{"formula": "WMoSeTe3", "sg": "P3m1", "case": "under 1 GPa pressure", "xc": "rev-vdW-DF2", "relative volume change [%]": -2.352}